LAK on r²SCAN geometries predicts that an O vacancy with one H 3.2 Å away (charge 0; as H on metal; the missing O was bonded to 2 Ga and 1 Zn; the metals nearest to the vacant site are Ga at 1.6 Å, Zn at 1.7 Å, Zn at 2.6 Å, Ga at 3.1 Å and Ga at 3.2 Å) in amorphous Ga-Zn-O with Ga:Zn = 1:1 (remark: not checked against measurements; a learned potential made the glass; this form is never the stable one in HSE06) has an rms width of the whole ESR spectrum from In, Ga and H hyperfine coupling of 80.5 mT, a square root of the second central moment of the full EPR spectrum due to In, Ga and H hyperfine interactions without the nucleus contributing most of 2.1 mT and a participation ratio (PR) of the spin density as a fraction of a roughly 160-atom cell of 0.038. LAK on r²SCAN geometries gives an O vacancy holding one H (charge 0; as H on metal; the missing O was bonded to 3 Ga; nearest metals Ga at 1.8 Å, Ga at 2.1 Å, Ga at 2.1 Å, In at 3.2 Å and Ga at 3.4 Å) in amorphous In-Ga-O with In:Ga = 1:5 (remark: not checked against measurements; a learned potential made the glass; it may ionize in a larger cell; this form is never the stable one in HSE06) an rms width of the whole ESR spectrum from In, Ga and H hyperfine coupling of 79.5 mT, a square root of the second central moment of the full EPR spectrum due to In, Ga and H hyperfine interactions without the nucleus contributing most of 22.7 mT and a participation ratio (PR) of the spin density as a fraction of a roughly 180-atom cell of 0.045. r2SCAN predicts that an O vacancy with one H 3.1 Å away (charge 0; as H on metal; the missing O was bonded to 3 In and 1 Zn; the metals nearest to the vacant site are In at 1.8 Å, In at 2.2 Å, In at 2.2 Å, In at 3.4 Å and In at 3.5 Å) in amorphous In-Zn-O with In:Zn = 2:1 (remark: not checked against measurements; a learned potential made the glass; the structure isn't a minimum in HSE06; this form is never the stable one in HSE06) has an rms width of the whole ESR spectrum from In, Ga and H hyperfine coupling of 162.2 mT, a square root of the second central moment of the full EPR spectrum due to In, Ga and H hyperfine interactions without the nucleus contributing most of 99.5 mT and a participation ratio (PR) of the spin density as a fraction of a roughly 170-atom cell of 0.075. r2SCAN predicts that an O vacancy holding one H (charge 0; as H on metal; the missing O was bonded to 2 Ga and 1 Zn; nearest metals Ga at 1.8 Å, Zn at 2.0 Å, Ga at 2.4 Å, Ga at 2.6 Å and Zn at 3.2 Å) in amorphous Ga-Zn-O with Ga:Zn = 2:1 (remark: not checked against measurements; a learned potential made the glass; it may ionize in a larger cell; this form is never the stable one in HSE06) has an rms width of the whole ESR spectrum from In, Ga and H hyperfine coupling of 93.9 mT, a square root of the second central moment of the full EPR spectrum due to In, Ga and H hyperfine interactions without the nucleus contributing most of 5.7 mT and a participation ratio (PR) of the spin density as a fraction of a roughly 170-atom cell of 0.041. HSE06 on r²SCAN geometries gives an O vacancy holding one H (charge 0; as H on metal; the missing O was bonded to 2 Ga and 1 Zn; nearest metals Ga at 1.7 Å, Ga at 2.0 Å, Zn at 2.1 Å, Zn at 2.5 Å and Zn at 3.4 Å) in amorphous Ga-Zn oxide (Ga:Zn = 1:2) (remark: not checked against measurements; a learned potential made the glass; this form is never the stable one in HSE06) an rms width of the whole ESR spectrum from In, Ga and H hyperfine coupling of 89.5 mT, a square root of the second central moment of the full EPR spectrum due to In, Ga and H hyperfine interactions without the nucleus contributing most of 12.1 mT and a participation ratio (PR) of the spin density as a fraction of a roughly 160-atom cell of 0.041. HSE06 on r²SCAN geometries gives an O vacancy holding one H (charge 0; as H on metal; the missing O was bonded to 2 Ga and 1 Zn; nearest metals Ga at 1.8 Å, Zn at 2.0 Å, Ga at 2.2 Å, Ga at 2.6 Å and Ga at 2.8 Å) in amorphous Ga-Zn oxide (Ga:Zn = 5:1) (remark: not checked against measurements; a learned potential made the glass; it may ionize in a larger cell; this form is never the stable one in HSE06) an rms width of the whole ESR spectrum from In, Ga and H hyperfine coupling of 74.3 mT, a square root of the second central moment of the full EPR spectrum due to In, Ga and H hyperfine interactions without the nucleus contributing most of 19.3 mT and a participation ratio (PR) of the spin density as a fraction of a roughly 170-atom cell of 0.039.